DFT results

compound & symmetry & case & theory & remark & result \\
\hline
amorphous In-Zn-O with In:Zn = 2:1 & - & Zn atom (bonded to 4 O at 1.90 to 2.10 Å), quenched sample no. 2, free of defects & r2SCAN with semicore states & such values missed their lab check; a learned potential made the glass & ⁶⁷Zn quadrupole coupling constant (C_Q) 19.7 MHz \\
short-circuited Rh(111)/HfO$_{2}$(111)/Rh(111) capacitor with the film in the ferroelectric Pca2_1 phase & - & monodomain ferroelectric 6 cation layers thick, fcc Rh strained to be commensurate with it, sharp interfaces, zero of polarization at cubic fluorite & r2SCAN+rVV10 & not checked against measurements & out-of-plane polarization change ΔP$_{z}$ from cubic fluorite to the film-center structure at zero field 33.2 μC/cm2; electric displacement field at the center of the film 33.5 μC/cm2; out-of-plane strain at the film center relative to bulk with the same in-plane lattice parameters 0.1 %; bulk-averaged out-of-plane polar cation–anion offset Δz$_{bulk}$ 0.17 Å \\
Mg substituting for Al in amorphous Al$_{2}$O$_{3}$ sandwiched between Ru(0001) electrodes & - & 2.4 Å from the outermost electrode layer at interface 1, site with 3 O + 2 Ru nearest neighbours, areal density 10.5×10¹³ cm⁻² & r2SCAN & one site in one model & Bader electron transfer from the defect to the electrode -0.39; Mg–O bond length, the shortest bond of the Mg atom 1.9 Å; Bader charge on Mg 1.70 e \\
cubic Mo & Im-3m & Cu diffusion via vacancies, substitutional on the Mo site, paired with V_Mo & r2SCAN & not checked against measurements & migration energy for three-dimensional diffusion 1.35 eV; highest saddle-point energy for solute jumps, relative to the most stable solute–vacancy pair 0.59 eV; vacancy–solute binding energy, positive for attraction 0.24 eV \\
dissociative ionization of gaseous FeI$_{2}$(CO) by electron impact to give FeI$_{2}$ + CO⁺ + 2 e⁻ & - & - & B2GP-PLYP-D3(BJ)//ωB97X-D3(BJ) & not checked against measurements & minimum energy thermochemically required for the reaction at 0 K 14.59 eV \\
gas-phase reaction Al(CH3)3 + Si(OCH3)(OSiH3)3 → Al(OSi(OSiH3)3)(CH3)2 + C2H6 & - & second reactant: a molecular model of a methoxy group; surface modeled: silica & PW6B95-D3(BJ)//ωB97X-D3(BJ) & not checked against measurements; the new group bends back onto the metal, which a surface may not allow & reaction enthalpy ΔH$_{r}$ (298 K) -227.9 kJ mol⁻¹ \\
Ru & P63/mmc & free-standing 2.99 nm thick (0001) film, 14 atomic layers, with 7.9 O atoms/nm² adsorbed in an ordered layer on the top face & PBEsol on rescaled r2SCAN geometries & this method missed its lab check on elements' work functions & work function Φ averaged over both faces 5.42 eV \\
one potassium atom on an unsupported, defect-free monolayer of 1T-ZrS$_{2}$ & - & - & RPBE on r2SCAN+rVV10 geometries & the same calculation in r2SCAN+rVV10 missed its lab check & depth of the deepest binding site below the free-atom energy (positive if bound) 2.54 eV \\
SiCl$_{4}$* on Co(0001) & - & - & rev-vdW-DF2 & - & vibrational zero-point energy change accompanying adsorption 0.01 eV; Bader charge on the adsorbate (net) -0.05 e; work-function difference between the surface with and without the adsorbate, one adsorbate per 0.85 nm² -0.46 eV; highest-frequency harmonic mode of the adsorbate 595 1/cm \\
Hf$_{0.5}$Zr$_{0.5}$O$_{2}$ (polar orthorhombic, Pca2_1) co-doped with Y on 3.12% and Sc on 3.12% of cation sites, with charge-compensating vacancies on 1.56% of the O sublattice & - & no applied stress, one quasirandom Hf$_{15}$Zr$_{15}$YScO$_{63}$ supercell, single-domain homogeneous reversal by way of the T phase (P4_2/nmc) & r2SCAN+rVV10 & this method missed its lab check; real films switch at far lower fields & forward-switching intrinsic E$_{c}$, from the steepest gradient of the energy–polarization path 11.5 MV/cm; backward intrinsic coercive field (maximum-slope estimate from the switching path) 10.5 MV/cm \\
gaseous NbH4 & - & name: niobium tetrahydride & B2GP-PLYP-D3(BJ)//ωB97X-D3(BJ) & not checked against measurements & ionisation energy (vertical) 8.34 eV; adiabatic IP (cation undergoes rearrangement) 7.67 eV; EA (vertical) 1.43 eV; adiabatic EA 1.65 eV; anion vertical electron detachment energy (VEDE) 1.77 eV \\
amorphous In-Ga-O with In:Ga = 2:1 & - & O atom (bonded to 3 In and 1 Ga; 3.91 Å from the defect) at interstitial H (charge -1; as H on metal; nearest metals In at 1.8 Å, In at 2.2 Å, In at 2.5 Å, In at 3.0 Å and In at 3.2 Å) & r2SCAN & such values missed their lab check; a learned potential made the glass; usually not the lowest form at this charge; includes a lasting rearrangement of the glass & oxygen-17 quadrupolar coupling C_Q 3.11 MHz; electric field gradient asymmetry parameter 0.78 \\